Simulation summary

1. Al4GaMo [C222_1, No. 20]: a learned potential, on a structure that the potential relaxed and DFT didn't MLIP-relaxed volume (no DFT relaxation) 15.22 Å³ per atom, formation energy from a machine-learning potential on its own relaxed structure without DFT relaxation -0.228 eV atom⁻¹, energy relative to competing phases from a machine-learning potential, on a geometry optimized with the potential but not with DFT 7 meV/atom
2. GeNiPr [P4/nmm, No. 129]: DFT (PBEsol) mean atomic volume 19.6 Å³ per atom
3. CsH2La2S2 [R-3m, No. 166]: DFT (r2SCAN) mean atomic volume 25.1 Å³ per atom
4. MgO5Sn2 [Cmcm, No. 63]: r²SCAN+rVV10 ρ_calc 5.50 g/cm³, decomposition energy ΔEd (compound minus competing phases) 69 meV/atom, cohesive energy 5.03 eV atom⁻¹
5. Al3GaIr4 [I4/mmm, No. 139]: DFT (r2SCAN) E_f -0.88 eV atom⁻¹
6. S2SrTl2Xe (0001) [P-3m1, No. 164]: band alignment in G0W0 (on r²SCAN's bands) ionisation energy of the most stable surface (G₀W₀) 4.96 eV, E_vac − E_CBM (G_0W_0) 1.94 eV
7. AuLa3Mg3Ni2 (11-20) [P-6, No. 174], another cut, no spin: DFT (r2SCAN) specific surface energy 0.97 J/m²
8. HfO2: monoclinic HfO2 with 1 Ti and 2 H added, and 1 Hf removed, structure 8948a8: DFT (r2SCAN) energy relative to the initial configuration -2.50 eV